At the r2SCAN+U+rVV10 shifted to the HSE06 gap level, C4H6MnO5 (space group Pna21) shows a long-wavelength refractive index of 1.58, a high-frequency dielectric constant ε∞ of 2.51, an index of refraction at 589 nm of 1.60, a birefringence Δn at long wavelengths of 0.039, an optical anisotropy Δn (589 nm) of 0.040 and an Abbe number of 54.
According to r2SCAN+rVV10 shifted to the HSE06 gap, C10H6Cl2N2S2 (space group P-1) has a long-wavelength refractive index of 1.99, a high-frequency dielectric constant ε∞ of 3.94, an index of refraction at 589 nm of 2.09, a birefringence Δn at long wavelengths of 0.558, an optical anisotropy Δn (589 nm) of 0.700 and an Abbe number of 11.
At the r2SCAN+U shifted to the HSE06 gap level, Na3Fe2SnO6 (space group C2) shows a long-wavelength refractive index of 1.95, a high-frequency dielectric constant ε∞ of 3.82, an index of refraction at 589 nm of 1.76, a birefringence Δn at long wavelengths of 0.183, an optical anisotropy Δn (589 nm) of 0.575 and a direct optical absorption onset E_onset at 1 μm⁻¹ of 1.90 eV.
At the r2SCAN shifted to the HSE06 gap level, SrCaZr8(PO4)12 (space group P-1) shows a long-wavelength refractive index of 1.66, a high-frequency dielectric constant ε∞ of 2.74, an index of refraction at 589 nm of 1.68, a birefringence Δn at long wavelengths of 0.011, an optical anisotropy Δn (589 nm) of 0.011 and an Abbe number of 49.
At the r2SCAN+rVV10 shifted to the HSE06 gap level, Ga3AlBr6 (space group Cmc21) shows a long-wavelength refractive index of 2.06, a high-frequency dielectric constant ε∞ of 4.26, an index of refraction at 589 nm of 2.16, a birefringence Δn at long wavelengths of 0.033, an optical anisotropy Δn (589 nm) of 0.045 and an Abbe number of 15.
At the r2SCAN shifted to the HSE06 gap level, K2SrP2O7 (space group P21/c) shows a long-wavelength refractive index of 1.56, a high-frequency dielectric constant ε∞ of 2.43, an index of refraction at 589 nm of 1.57, a birefringence Δn at long wavelengths of 0.023, an optical anisotropy Δn (589 nm) of 0.024 and an Abbe number of 78.
At the r2SCAN+rVV10 shifted to the HSE06 gap level, BaSb2S4 (space group Cmcm) shows a long-wavelength refractive index of 3.71, a high-frequency dielectric constant ε∞ of 13.7, an index of refraction at 589 nm of 4.13, a birefringence Δn at long wavelengths of 0.487, an optical anisotropy Δn (589 nm) of 0.427 and a direct optical absorption onset E_onset at 1 μm⁻¹ of 0.82 eV.
According to r2SCAN shifted to the HSE06 gap, LiSrCeS3 (space group Pnma) has a long-wavelength refractive index of 2.18, a high-frequency dielectric constant ε∞ of 4.73, an index of refraction at 589 nm of 2.25, a birefringence Δn at long wavelengths of 0.017, an optical anisotropy Δn (589 nm) of 0.022 and a direct optical absorption onset E_onset at 1 μm⁻¹ of 2.81 eV.
At the r2SCAN shifted to the HSE06 gap level, BeGaF5 (space group C2/c) shows a long-wavelength refractive index of 1.38, a high-frequency dielectric constant ε∞ of 1.90, an index of refraction at 589 nm of 1.38, a birefringence Δn at long wavelengths of 0.004, an optical anisotropy Δn (589 nm) of 0.004 and an Abbe number of 120.
At the r2SCAN+U shifted to the HSE06 gap level, CaLaMnNbO6 (space group Pc) shows a long-wavelength refractive index of 2.05, a high-frequency dielectric constant ε∞ of 4.20, an index of refraction at 589 nm of 2.10, a birefringence Δn at long wavelengths of 0.072, an optical anisotropy Δn (589 nm) of 0.084 and an Abbe number of 27.
According to r2SCAN shifted to the HSE06 gap, Li2BaSiO4 (space group P63cm) has a long-wavelength refractive index of 1.69, a high-frequency dielectric constant ε∞ of 2.84, an index of refraction at 589 nm of 1.70, a birefringence Δn at long wavelengths of 0.001, an optical anisotropy Δn (589 nm) of 0.001 and an Abbe number of 59.
According to r2SCAN shifted to the HSE06 gap + SOC, Ba2PaScAs4 (space group P2/m) has a long-wavelength refractive index of 3.67, a high-frequency dielectric constant ε∞ of 13.5, an index of refraction at 589 nm of 3.54, a birefringence Δn at long wavelengths of 0.194, an optical anisotropy Δn (589 nm) of 0.520 and a direct optical absorption onset E_onset at 1 μm⁻¹ of 0.63 eV.
According to r2SCAN shifted to the HSE06 gap, Tl2CaHgF6 (space group P-1) has a long-wavelength refractive index of 1.76, a high-frequency dielectric constant ε∞ of 3.11, an index of refraction at 589 nm of 1.80, a birefringence Δn at long wavelengths of 0.012, an optical anisotropy Δn (589 nm) of 0.014 and an Abbe number of 30.
According to r2SCAN+rVV10 shifted to the HSE06 gap, MgAl2Te4 (space group P-42m) has a long-wavelength refractive index of 2.56, a high-frequency dielectric constant ε∞ of 6.54, an index of refraction at 589 nm of 2.77, a birefringence Δn at long wavelengths of 0.013, an optical anisotropy Δn (589 nm) of 0.023 and a direct optical absorption onset E_onset at 1 μm⁻¹ of 2.50 eV.
At the r2SCAN+rVV10 shifted to the HSE06 gap level, Tl3AgPu2Se6 (space group C2/m) shows a long-wavelength refractive index of 3.77, a high-frequency dielectric constant ε∞ of 14.2, an index of refraction at 589 nm of 2.90, a birefringence Δn at long wavelengths of 0.472, an optical anisotropy Δn (589 nm) of 0.523 and a direct optical absorption onset E_onset at 1 μm⁻¹ of 0.68 eV.
At the r2SCAN+U shifted to the HSE06 gap level, double perovskite Sr2CoNbO6 (space group Fm-3m) shows a long-wavelength refractive index of 2.23, a high-frequency dielectric constant ε∞ of 4.95, an index of refraction at 589 nm of 2.30, an Abbe number of 22, a direct optical absorption onset E_onset at 1 μm⁻¹ of 3.94 eV and a calculated absorption onset relative to the band gap of 0.14 eV.
At the r2SCAN+U+rVV10 shifted to the HSE06 gap level, PbV2Cl6 (space group P-31m) shows a long-wavelength refractive index of 1.96, a high-frequency dielectric constant ε∞ of 3.85, an index of refraction at 589 nm of 2.02, a birefringence Δn at long wavelengths of 0.006, an optical anisotropy Δn (589 nm) of 0.010 and an Abbe number of 20.
According to r2SCAN shifted to the HSE06 gap, CsLiPuO3 (space group P21/m) has a long-wavelength refractive index of 1.89, a high-frequency dielectric constant ε∞ of 3.57, an index of refraction at 589 nm of 1.96, a birefringence Δn at long wavelengths of 0.212, an optical anisotropy Δn (589 nm) of 0.285 and an Abbe number of 12.
At the r2SCAN shifted to the HSE06 gap level, thallium pentaphosphide (TlP5) (space group Pmc21) shows a long-wavelength refractive index of 3.20, a high-frequency dielectric constant ε∞ of 10.2, an index of refraction at 589 nm of 3.99, a birefringence Δn at long wavelengths of 0.126, an optical anisotropy Δn (589 nm) of 0.253 and a direct optical absorption onset E_onset at 1 μm⁻¹ of 1.90 eV.
At the r2SCAN+U shifted to the HSE06 gap level, Tl3Mg2VF9 (space group P-3m1) shows a long-wavelength refractive index of 1.78, a high-frequency dielectric constant ε∞ of 3.17, an index of refraction at 589 nm of 1.81, a birefringence Δn at long wavelengths of 0.002, an optical anisotropy Δn (589 nm) of 0.002 and an Abbe number of 34.
At the r2SCAN+rVV10 shifted to the HSE06 gap level, Ba11Nb6S28 (space group P1) shows a long-wavelength refractive index of 2.77, a high-frequency dielectric constant ε∞ of 7.67, an index of refraction at 589 nm of 3.38, a birefringence Δn at long wavelengths of 0.020, an optical anisotropy Δn (589 nm) of 0.143 and a direct optical absorption onset E_onset at 1 μm⁻¹ of 1.63 eV.
At the r2SCAN+rVV10 shifted to the HSE06 gap level, CsRbVSe3 (space group C2/m) shows a long-wavelength refractive index of 2.11, a high-frequency dielectric constant ε∞ of 4.46, an index of refraction at 589 nm of 2.27, a birefringence Δn at long wavelengths of 0.272, an optical anisotropy Δn (589 nm) of 0.400 and a direct optical absorption onset E_onset at 1 μm⁻¹ of 2.41 eV.
According to r2SCAN+U shifted to the HSE06 gap, BiCrO3 (space group R3c) has a long-wavelength refractive index of 2.45, a high-frequency dielectric constant ε∞ of 6.01, an index of refraction at 589 nm of 2.55, a birefringence Δn at long wavelengths of 0.046, an optical anisotropy Δn (589 nm) of 0.056 and an Abbe number of 20.
At the r2SCAN shifted to the HSE06 gap level, SrGa2O4 (space group P21/c) shows a long-wavelength refractive index of 1.75, a high-frequency dielectric constant ε∞ of 3.06, an index of refraction at 589 nm of 1.78, a birefringence Δn at long wavelengths of 0.021, an optical anisotropy Δn (589 nm) of 0.022 and an Abbe number of 42.